Simulation summary

Compound, Space group, Case, Theory, Remark, Result
clean anatase TiO2(101), -, "C atom (bonded to H and 2 C) of intact adsorbed acetylacetone (enol), coverage 0.86 per nm²", PBEsol ΔSCF on r²SCAN+rVV10 geometries, not checked against measurements, core-level C 1s binding-energy shift (relative to C bonded to H and 2 C in gaseous Hacac) 0.21 eV
non-crystalline In–Ga–Zn oxide with [In]:[Ga]:[Zn] = 1:3:2, -, "Zn atom (neighbours O at 1.90, 1.95, 2.00 and 2.03 Å; nearest metal Zn at 2.88 Å; 3.94 Å from the defect) at interstitial H (charge +1; as a hydroxyl; nearest metals Zn at 2.3 Å, Ga at 2.3 Å, Zn at 2.8 Å, Ga at 2.9 Å and Ga at 3.0 Å)", HSE06 ΔSCF on r²SCAN geometries, "not checked against measurements; a learned potential made the glass; includes a lasting rearrangement of the glass; without the cell's charged background, about 0.2 eV higher per unit of positive charge", core-level Zn 2p binding-energy shift (relative to its element's mean in the defect-free film) 0.30 eV
interstitial O near the interface of SiO2 on the polar faces of 4H-SiC, -, "2.0 Å into the amorphous SiO2 from interface 2, the C face, (000-1), of 4H-SiC against SiO2, bonded to 1 O + 1 Si at charge 0, bonded to 2 Si at charge -2, Fermi level at the VBM of 4H-SiC, against O2 molecules", HISS, one site in one model; not checked against measurements, formation energy (charge 0) 1.39 eV
reaction Ir(CH2CHCHCH2)(Cp)* + O* → Ir(Cp)* + CH2CHCHCH2O* on Ir(211) precovered with 7.7 O per nm², -, 1.82 nm² cell, rev-vdW-DF2, "the barrier may be too high, as the path starts above the reactants' lowest state; the barrier may be too low, as DFT didn't follow the whole path; DFT didn't follow the whole path", Ir-C distance in the transition state (breaking bond) 2.35 Å; C-O distance in the transition state (forming bond) 1.97 Å; magnitude of the transition state's imaginary frequency (rigid slab) 320 cm-1; net Bader charge on the adsorbate in the transition state 0.08 e; zero-point correction to the forward barrier -0.05 eV
shorted FeCAP made of (001)-oriented Pca21 HfO2 and W(110) electrodes, -, "8 cation planes thick, bcc W strained to fit the film, abrupt single-domain model, polarization counted from cubic fluorite, with 1/2 O added for each outermost cation at its top interface, polarized toward the top interface", RPBE on r²SCAN+rVV10 geometries, the same calculation in HSE06 missed its lab check, electron barrier (interface that the polarization points away from) 1.69 eV; electron barrier (interface that the polarization points toward) 1.99 eV; hole barrier (interface that the polarization points away from) 2.88 eV; hole barrier (interface that the polarization points toward) 2.58 eV
Y dopant on the Hf site at the 180° (010) domain wall in orthorhombic Pca2_1 Hf0.5Zr0.5O2, -, "with the tetragonal pattern kept and the polar layers in register, cations ordered in planes that alternate along c, at -1% biaxial strain across the polar axis, charge -1, defect at (0, 0, 0) of the non-polar parent's cell, one defect per 53 Å² of wall, wall moving with oxygen staying in its cation tetrahedron", LDA on r²SCAN+rVV10 geometries, "not checked against measurements; the wall slides freely from some places; uncorrected for its images' field, which can attract the wall", highest overall climb for the wall to pass the defect (easier direction) 0.434 eV; highest overall climb for the wall to pass the defect (harder direction) 0.533 eV
reaction Ti(CH3)2Cp2* → Ti(CH3)Cp2* + CH3* on Si-terminated C54-TiSi2(111) precovered with 3.9 N(CH3)2 per nm², -, 1.82 nm² cell, harmonic transition-state theory on r²SCAN+rVV10//rev-vdW-DF2, "the same calculation in rev-vdW-DF2 missed its lab check on clean surfaces' barriers; the search may have missed a lower arrangement of the layer; may be too fast, as any rise to the separated fragments isn't counted", "log10 of the forward rate constant in s⁻¹ (200 °C) 2.4; log10 of the forward rate constant in s⁻¹ (300 °C) 4.0; log10 of the forward rate constant in s⁻¹ (400 °C) 5.2; log10 of the reaction probability per collision from the gas (300 °C, if the layer doesn't block it) -8.5"
polar orthorhombic Hf0.5Zr0.5O2 (space group Pca2_1) with 6.25% of the cations replaced by Sr and 12.5% by Ta, -, "stress-free, one quasi-random Hf13Zr13Ta4Sr2O64 cell, single domain, axis 1 the long one and 3 along the polarization as counted from fluorite", PBEsol, not checked against measurements, elastic constant C44 76 GPa; elastic constant C55 71 GPa; elastic constant C66 105 GPa
amorphous SiO2 slab with 2.1 –OSiMe3/nm² and 2.1 OH/nm² on its surface, -, "O atom (in C2H4O; bonded to C, and to Si of the surface) of reacted MeCHO (turned into C3H7O (with CH3 from the slab, on Si)), coverage 0.69 per nm²", r²SCAN ΔSCF on r²SCAN+rVV10 geometries, "not checked against measurements; one small patch, and a learned potential made the glass; the surface is metastable, as it has a lower form; other products may be lower", core-level O 1s binding-energy shift (relative to O bonded to C in gaseous MeCHO) -1.88 eV; initial-state part of the O 1s shift (relative to O bonded to C in gaseous MeCHO) -0.59 eV; final-state (screening) part of the O 1s shift (relative to O bonded to C in gaseous MeCHO) -1.29 eV
shorted capacitor of tetragonal (P42/nmc) HfO2 (100) between RuAl(110) electrodes, -, "8 cation planes thick, clamped to the polar phase's lattice, pseudocubic indices, fourfold axis in the plane along the polar phase's long axis, CsCl-type RuAl strained to fit the film, abrupt single-domain model", TASK on r²SCAN+rVV10 geometries, the same calculation in HSE06 missed its lab check; the film's middle turned polar, electron barrier (mean of both interfaces) 1.95 eV; hole barrier (mean of both interfaces) 3.87 eV
pristine amorphous InGaZnO4, -, "etch step COF2(g) → COF (on 1 Ga and 1 O) + F (on 2 Zn), with the surface's O-Ga and In-O formed (COF2 breaking its C-F bond), 1.16 nm² cell", rev-vdW-DF2//r²SCAN+rVV10, not checked against measurements; a higher saddle may lie on the way; one patch of a glass that a learned potential made; the path starts from an adduct; the saddle covers only a later part of the step; the saddle covers only part of the step, reverse barrier 0.77 eV
"(Y, W)-codoped t-HfO2 (P42/nmc) with dopants on 12.5% and 6.25% of cation sites, respectively", -, "stress-free, one quasi-random Hf26Y4W2O64 cell", r²SCAN+rVV10, "not checked against measurements; the tetragonal cell is distorted, and is tetragonal only on average", Hill bulk modulus 218 GPa; Hill shear modulus 81 GPa
Ge(111) with a monolayer of Br (one on each outermost Ge atom), -, "etch step (*Ge)2GeBr2 → the surface without it + GeBr2(g) (GeBr2 leaving; once the site has reacted with 1 HBr), 1.25 nm² cell", r²SCAN+rVV10, includes the strain of a crowded layer; so low a frequency is only rough, lower bound on the transition state's imaginary frequency 62 cm-1
antiparallel bilayer of H-WTe2 in AbA BaB stacking, -, "sites lettered from the bottom, anions in capitals", HSE06 on r²SCAN+rVV10 geometries, not checked against measurements, valence band maximum relative to the vacuum above (at K) -4.948 eV; share of the valence band maximum on layer 1 from the bottom 50 %; share of the valence band maximum on layer 2 from the bottom 50 %; conduction band minimum relative to the vacuum above (at K) -3.529 eV; share of the conduction band minimum on layer 1 from the bottom 50 %; share of the conduction band minimum on layer 2 from the bottom 50 %
non-crystalline In–Ga–Zn oxide with [In]:[Ga]:[Zn] = 4:1:1, -, "In atom (bonded to 6 O; 2.59 Å from the defect) at two interstitial H from a split H2 (charge 0; as one H on metal and a hydroxyl; the metals nearest to either H are In at 1.8 Å, In at 2.6 Å, In at 2.6 Å, In at 2.6 Å and In at 2.7 Å)", LAK on r²SCAN geometries, "such values missed their lab check, which had only other elements; a learned potential made the glass", quadrupole coupling C_Q of ¹¹⁵In -285 MHz
surface reaction SiCl2I_ads → SiCl2_ads + I_ads on NiSi(010) terminated by both Ni and Si atoms (axis convention b < a < c), -, -, harmonic transition-state theory on rev-vdW-DF2, this method missed its lab check on barriers, "log10 of the forward rate constant in s⁻¹ (200 °C) 12.0; log10 of the forward rate constant in s⁻¹ (300 °C) 12.2; log10 of the forward rate constant in s⁻¹ (400 °C) 12.3; log10 of the backward rate constant in s⁻¹ (300 °C, per site at unit coverages) 5.1"
4H-silicon carbide, P6_3mc, "Al–C defect pair (Al_{Si}–C_{i}), in its lowest form at each charge", r2SCAN, not checked against measurements, "relaxation volume (charge +1, Fermi level at the valence band top) 14.1 Å³; relaxation volume (charge +1, Fermi level at the conduction band bottom) 14.5 Å³; slope of the formation energy with tensile biaxial strain in the (001) plane (charge +1, Fermi level at the valence band top) -317 meV/%; slope of the formation energy with tensile strain under uniaxial stress along [100] (charge +1, Fermi level at the valence band top, minimum over orientations) -129 meV/%; slope of the formation energy with tensile strain under uniaxial stress along [100] (charge +1, Fermi level at the valence band top, maximum over orientations) -125 meV/%"
ordered Hf0.5Zr0.5O2, Pc, "C–W defect pair (C_{O}–W_{Hf}), polar orthorhombic phase, Hf and Zr in alternate (001) planes, charge +1, spin 1/2, on the O site with 2 Hf and 1 Zr at a mean 2.11 Å, about C1 symmetry, nucleus: O with 2 Hf at 2.03 to 2.17 Å and 1 Zr at 2.15 Å, 2.7 Å from the atom with the most spin", HSE06, this charge is never the stable one, net p spin on the atom (in its PAW sphere) 0.018 electrons
otherwise H-saturated Si(001)(2×1) containing SB steps without rebonding, -, "reaction Si3H8(g) → SiH(SiH3)2* + H* (dissociative adsorption) at two neighbouring atoms of a step's edge (bare Si and bare Si), 4.73 nm² cell", transition-state theory on HSE06-D3(BJ)//r²SCAN+rVV10, r2SCAN+rVV10 missed its lab check on barriers; a spin crossing wasn't calculated; its electronic state is in doubt, "log10 of the rate constant of crossing the barrier in s⁻¹ (from the adsorbed state, 800 °C) 10.9; log10 of the rate constant of crossing the barrier in s⁻¹ (from the adsorbed state, 1000 °C) 11.3"
Ru(0001) with one hcp-bound O atom per four top-layer Ru atoms (2×2 periodicity), -, "C atom (bonded to 3 H and C; 5.1 Å above the adsorbate-free surface's top heavy atom; one of 3 alike) of intact adsorbed Mo(NtBu)2(NMe2)2, coverage 0.57 per nm²", r²SCAN ΔSCF on r²SCAN+rVV10 geometries, "its lab check passed, but had no case like this; the hole is probably overscreened in this small cell; a charge-transfer final state, so the main line may lie higher", "core-level C 1s binding energy (from the Fermi level, calibrated to one measured line) 285.28 eV"
Si2N2O, Cmc21, "P on Si's site next to P on Si's site, charge +1, spin 1/2, about C1 symmetry, nucleus: N with 1 P at 1.66 Å and 2 Si at 1.75 to 1.76 Å, 4.69 Å from the atom with the most spin", HSE06, this charge is never the stable one, isotropic ¹⁴N hyperfine coupling a 4.31 MHz; axial ¹⁴N hyperfine coupling b (A∥ = a + 2b) 1.30 MHz; quadrupole coupling eQVzz/h of ¹⁴N -3.10 MHz; field-gradient asymmetry η 0.46; net spin on the atom (in its Voronoi cell) 0.021 electrons; net s spin on the atom (in its PAW sphere) 0.002 electrons
"gallium zinc oxide (amorphous, 1 Ga per 5 Zn)", -, "O atom (bonded to 4 Zn; 3.08 Å from the defect) at an O vacancy holding two H (charge 0; as two H on metals; the missing O was bonded to 4 Zn; nearest metals Zn at 1.6 Å, Zn at 2.1 Å, Zn at 2.1 Å, Zn at 2.7 Å and Zn at 3.5 Å)", r2SCAN, not checked against measurements; a learned potential made the glass; includes a lasting rearrangement of the glass; with the core hole its sign may differ, initial-state O 1s binding-energy shift (relative to its element's mean in the defect-free film) 0.44 eV; initial-state O 1s binding-energy shift (relative to the same atom without the defect) 0.06 eV
unpassivated clean InN(11-20) surface, -, "reaction GaH(g) → GaH* (adsorption of a growth species), 1.40 nm² cell", HSE06-D3(BJ)//r²SCAN+rVV10, not checked against measurements, adsorption energy (negative if bound) -2.86 eV
"indium zinc oxide (amorphous, 1 In per 5 Zn)", -, "O atom (bonded to 1 In and 3 Zn; 2.66 Å from the defect) at an O vacancy with one H 2.6 Å away (charge +1; as H on metal; the missing O was bonded to 1 In and 3 Zn; the metals nearest to the vacant site are Zn at 2.4 Å, Zn at 2.6 Å, Zn at 2.7 Å, In at 2.9 Å and Zn at 3.1 Å)", r2SCAN, such values missed their lab check; a learned potential made the glass; includes a lasting rearrangement of the glass, quadrupole coupling C_Q of ¹⁷O 1.69 MHz; field-gradient asymmetry η 0.36
orthorhombic perovskite lead zirconate, Pbam, "Al incorporated on the Pb sublattice (Al_{Pb}), on the 4h site with 8 O neighbours at a mean 2.73 Å", HSE06, the host's gap is unsure; not checked against measurements, transition level above valence band (+1/-1) 3.27 eV; transition level below conduction band (+1/-1) 0.65 eV
Ga2O3 with an amorphous structure, -, "17 O atoms (those within 4 Å of the defect) at an O vacancy with one H 2.9 Å away (charge -1; as H on metal; the missing O was bonded to 3 Ga; the metals nearest to the vacant site are Ga at 1.3 Å, Ga at 1.6 Å, Ga at 2.6 Å, Ga at 3.5 Å and Ga at 3.5 Å)", r2SCAN, "not checked against measurements; a learned potential made the glass; metals trap two of the electrons; without the cell's charged background, about 0.2 eV higher per unit of positive charge", mean initial-state O 1s binding-energy shift (relative to the same atoms without the defect) -0.26 eV
gas-phase dissociation Pt(CO)2(NCMe)⁺ (rearranged) → Pt(CO)2 + MeCN⁺, -, NCMe: acetonitrile, ωB97M-V//ωB97X-D3(BJ), not checked against measurements, dissociation energy at 0 K 5.13 eV
unpassivated diamond (100) 2×1 with symmetric dimers, -, "surface C atom (bonded to H and 3 C; 0.1 Å above the adsorbate-free surface's top heavy atom) beside reacted MeOH (split into CH3O (on C) and H (on C)), coverage 0.99 per nm²", PBEsol ΔSCF on r²SCAN+rVV10 geometries, other products may be lower, "core-level C 1s binding energy (from the vacuum level of the adsorbate-free surface, calibrated to one measured line) 290.55 eV; core-level C 1s binding-energy shift (relative to the substrate's own line) -0.52 eV"
gallium arsenide (GaAs), -, "Sn incorporated on the As sublattice (Sn_{As}), with the pure elements as reservoirs", HSE06, not checked against measurements, formation energy with Fermi level at valence band top (charge 0) 2.22 eV; formation energy with Fermi level at valence band top (charge -1) 2.53 eV
O vacancy with added S near the interface of monoclinic HfO2(001) on amorphous SiO2, -, 0.2 Å into the monoclinic HfO2 from interface 1, HSE06, one site in one model; the defect moves or rebonds away from this site, "net spin moment (charge state +1) 1 μB; length of the S atom's shortest bond, to Hf (charge state +1) 2.544 Å; intrinsic atomic orbital (IAO) charge of the S atom (charge state +1) -0.27 e; largest Hirshfeld spin of one atom, on S (charge state +1) 0.63 μB"
"(0001)-oriented α-Al2O3 with a hydroxylated surface, 15.3 bridge-bonded OH per nm²", -, "reaction O-AlMe(OiPr)* + H2O → O-Al(OH)(OiPr)* + CH4 (co-reactant's ligand exchange; following O-H* + AlMe2(OiPr) → O-AlMe(OiPr)* + CH4; the grafted Al is bonded to one O and one OH of the surface), 1.37 nm² cell", rev-vdW-DF2//r²SCAN+rVV10, not checked against measurements, "reaction energy (from the separated reactants to the separated products, at the best site found) -1.66 eV"
boron arsenide (BAs), F-43m, "In substituting for B at the As core of a 90° Shockley partial, Burgers vector 1/6⟨112⟩, line along ⟨110⟩, glide plane (111), core structure: glide set, with the double-period reconstruction, one defect per 13.5 Å of line", HSE06 on r²SCAN geometries, "the same calculation in r2SCAN missed its lab check in Si; the core shifts or is rebuilt, so it depends on the defects' spacing; includes the potential of a charged line, which depends on the cell", "binding energy to the dislocation (positive if they attract, Fermi level 46% of the way up the gap, charge -2 at the core and 0 in the bulk) 2.00 eV"